{"compound": "aqueous cleavage of the Si-O bond of Si(OSiH3)2F-OSiH3 (a cluster model of SiO2) by water (helped by NH4⁺)", "system": "3 added explicit waters, c(etchant) = 1 mol/L, along the associative path", "method": "ωB97M-V/SMD//B3LYP-D4", "remark": "this method missed its lab check", "Gibbs free energy of activation ΔG‡ at 25 °C for the greatest climb from the reactants or any previously reached minimum [kJ mol⁻¹]": 66.3, "log10 of the per-bond transition state theory rate in s⁻¹ at 25 °C in 1 M etchant": 1.2, "log10 of the dilute-limit bimolecular TST rate constant per bond in M⁻¹ s⁻¹ at 25 °C": 1.2}
{"compound": "aqueous-phase scission of the silicon–oxygen bond in Si(OH)F2-OSi(OH)3 (a molecular model for SiO2) by the HF2⁻ ion", "system": "3 extra explicit H2O, [etchant] = 1 M, associative alternative to the lowest pathway found", "method": "r²SCAN-D4/SMD//B3LYP-D4", "remark": "this method missed its lab check", "Gibbs free energy of activation ΔG‡ at 25 °C for the greatest climb from the reactants or any previously reached minimum [kJ mol⁻¹]": 45.0}
{"compound": "aqueous HF/acetic acid etch step that breaks the Si-O bond of the SiO2 model cluster Si(OH)3-OSi(OH)3", "system": "3 additional explicit water molecules, 1 M preassociated etchant, associative pathway", "method": "ωB97M-V/C-PCM//B3LYP-D4", "remark": "this method missed its lab check", "Gibbs free energy of activation ΔG‡ at 25 °C for the greatest climb from the reactants or any previously reached minimum [kJ mol⁻¹]": 58.4, "log10 k (Eyring, per bond, k in s⁻¹, 25 °C, 1 M preassociated etchant)": 2.6}
{"compound": "the aqueous cleavage of the Si-C bond of Si(OH)3-CH2OH (a cluster model of a low-k film, as made or after a plasma) by acid hydrolysis with H3O⁺", "system": "3 further explicit waters, etchant at 1 mol/L, an alternative to the lowest path found, associative path", "method": "DLPNO-CCSD(T)/CBS//B3LYP-D4 plus ωB97M-V/SMD solvation", "remark": "this method missed its lab check; probably too high, as the hydronium must stay beside the bond", "Gibbs free energy of activation ΔG‡ at 25 °C for the greatest climb from the reactants or any previously reached minimum [kJ mol⁻¹]": 203.5}
{"compound": "Al silicate Al-O scission by H2O2(aq) (cluster model Al(OH)2(H2O)-OSi(OH)3, no O-O scission)", "system": "with 3 more explicit water molecules and 1 mol dm⁻³ etchant, entering group attaches to the metal first, not the most favourable route found", "method": "DLPNO-CCSD(T)/CBS//B3LYP-D4 plus ωB97M-V/SMD solvation", "remark": "this method missed its lab check; the metal has fewer neighbors than in many solids, so may react far more easily than its film; the metal may hold too few waters; ωB97M-V's barriers on metals are below measured ones; forms with a further bridge, which can be much lower, were left out", "Gibbs free energy of activation ΔG‡ at 25 °C for the greatest climb from the reactants or any previously reached minimum [kJ mol⁻¹]": 62.9}
{"compound": "oxidation of the Si–Ge bond in SiGe (modeled by the cluster SiH2(GeH3)-GeH3) by H2O2 combined with HF in aqueous solution", "system": "microsolvated by 3 additional waters, 1 M etchant with its components preassociated, oxidation in a single step", "method": "PBE0-D3(BJ)/SMD//B3LYP-D4", "remark": "this method missed its lab check; ωB97M-V's barriers for Ge and SiGe are far above those from measured etch rates", "Gibbs free energy of activation ΔG‡ at 25 °C for the greatest climb from the reactants or any previously reached minimum [kJ mol⁻¹]": 113.7, "log10 k (Eyring, per bond, k in s⁻¹, 25 °C, 1 M preassociated etchant)": -7.1}
{"compound": "the aqueous oxidation of the Si-Ge bond of Si(GeH3)2(OH)-GeH3 (a cluster model of SiGe) by peracetic acid", "system": "3 further explicit waters, etchant at 1 mol/L, multistep oxidation", "method": "ωB97M-V/SMD//B3LYP-D4", "remark": "this method missed its lab check; ωB97M-V's barriers for Ge and SiGe are far above those from measured etch rates", "Gibbs free energy of activation ΔG‡ at 25 °C for the greatest climb from the reactants or any previously reached minimum [kJ mol⁻¹]": 87.9, "log10 of the per-bond transition state theory rate in s⁻¹ at 25 °C in 1 M etchant": -2.6, "log10 of the dilute-limit bimolecular TST rate constant per bond in M⁻¹ s⁻¹ at 25 °C": -2.6}
{"compound": "aqueous Si–N hydrolysis assisted by H3PO4 at the Si(OH)-NH corner site of a Si4(NH)6 cage cluster model of silicon nitride with the remaining corners capped by H", "system": "3 extra explicit H2O, [etchant] = 1 M, second alternative to the lowest path found, associative", "method": "ωB97M-V/C-PCM//B3LYP-D4", "remark": "this method missed its lab check; the vibrations don't confirm a saddle; ωB97M-V's Si-N barriers are far below those from measured etch rates", "Gibbs free energy of activation ΔG‡ at 25 °C for the greatest climb from the reactants or any previously reached minimum [kJ mol⁻¹]": 73.5}
{"compound": "Si-Si scission by F⁻(aq) (Si model cluster: SiH2(SiH3)-SiH3)", "system": "3 added explicit waters, c(etchant) = 1 mol/L, along the associative path", "method": "LC-ωPBE-D3(BJ)/SMD//B3LYP-D4", "remark": "this method missed its lab check; rough, as its top isn't a saddle", "Gibbs free energy of activation ΔG‡ at 25 °C for the greatest climb from the reactants or any previously reached minimum [kJ mol⁻¹]": 122.0, "log10 of the per-bond transition state theory rate in s⁻¹ at 25 °C in 1 M etchant": -8.6}
{"compound": "aqueous-phase scission of the silicon–oxygen bond in Si(OH)3-OSiH3 (a molecular model for SiO2) by the OH⁻ ion", "system": "no further explicit waters, etchant at 1 mol/L, associative path", "method": "LC-ωPBE-D3(BJ)/SMD//B3LYP-D4", "remark": "this method missed its lab check; with so few waters the separated reactants lie too high, so the etchant seems too reactive", "Gibbs free energy of activation ΔG‡ at 25 °C for the greatest climb from the reactants or any previously reached minimum [kJ mol⁻¹]": 57.8, "log10 of the per-bond transition state theory rate in s⁻¹ at 25 °C in 1 M etchant": 2.7}
{"compound": "the aqueous oxidation of the Si-Si bond of Si(SiH3)F2-SiH3 (a cluster model of silicon) by Cl2", "system": "3 further explicit waters, etchant at 1 mol/L, an alternative to the lowest path found, one-step oxidation", "method": "ωB97M-V/C-PCM//B3LYP-D4", "remark": "this method missed its lab check", "Gibbs free energy of activation ΔG‡ at 25 °C for the greatest climb from the reactants or any previously reached minimum [kJ mol⁻¹]": 76.8}
{"compound": "the aqueous cleavage of the Zr-O bond of Zr(OH)3-OZr(OH)3 (a cluster model of ZrO2) by HF with H3O⁺", "system": "3 further explicit waters, etchant at 1 mol/L, its parts already together, a path on which the metal first binds the new group", "method": "ωB97M-V/C-PCM//B3LYP-D4", "remark": "this method missed its lab check; the metal has fewer neighbors than in many solids, so may react far more easily than its film; the metal may hold too few waters; ωB97M-V's barriers on metals are below measured ones; forms with a further bridge, which can be much lower, were left out", "Gibbs free energy of activation ΔG‡ at 25 °C for the greatest climb from the reactants or any previously reached minimum [kJ mol⁻¹]": 59.0, "log10 k (Eyring, per bond, k in s⁻¹, 25 °C, 1 M preassociated etchant)": 2.5}
{"compound": "attack of aqueous HF2⁻ on the SiGe cluster model Ge(GeH3)(SiH3)(OH)-GeH3 with cleavage of the Ge–Ge bond", "system": "3 additional explicit water molecules, 1 M etchant, direct pathway without an adduct, not the lowest path found", "method": "r²SCAN-D4/SMD//B3LYP-D4", "remark": "this method missed its lab check; rough, as a constrained structure stands in for a saddle; ωB97M-V's barriers for Ge and SiGe are far above those from measured etch rates", "Gibbs free energy of activation ΔG‡ at 25 °C for the greatest climb from the reactants or any previously reached minimum [kJ mol⁻¹]": 126.2}
{"compound": "Si nitride Si-N bond cleavage by H2PO4⁻ (Si(OH)3-N(SiH3)2 cluster, aqueous phase)", "system": "3 extra explicit H2O, [etchant] = 1 M, associative alternative to the lowest pathway found", "method": "ωB97M-V/SMD//B3LYP-D4", "remark": "this method missed its lab check; ωB97M-V's Si-N barriers are far below those from measured etch rates", "Gibbs free energy of activation ΔG‡ at 25 °C for the greatest climb from the reactants or any previously reached minimum [kJ mol⁻¹]": 71.5}
{"compound": "aqueous oxidation of the Si-H bond of Si-H at a corner of a ten-atom cage cut from silicon and capped with H, as on a (111) face (a cluster model of silicon) by H2O2", "system": "1 M etchant, +3 explicit H2O, multi-step oxidation", "method": "LC-ωPBE-D3(BJ)/SMD//B3LYP-D4", "remark": "this method missed its lab check", "Gibbs free energy of activation ΔG‡ at 25 °C for the greatest climb from the reactants or any previously reached minimum [kJ mol⁻¹]": 167.7, "log10 of the per-bond transition state theory rate in s⁻¹ at 25 °C in 1 M etchant": -16.6}
{"compound": "aqueous cleavage of the Sb-O bond of Sb(OH)2-OSb(OH)2 (a cluster model of the native oxide of a III-V compound of Sb) by HF with H3O⁺", "system": "1 M pre-complexed etchant, +3 explicit H2O, associative route, alternative to the lowest route found", "method": "PBE0-D3(BJ)/SMD//B3LYP-D4", "remark": "this method missed its lab check; rough, as a constrained structure stands in for a saddle", "Gibbs free energy of activation ΔG‡ at 25 °C for the greatest climb from the reactants or any previously reached minimum [kJ mol⁻¹]": 18.5}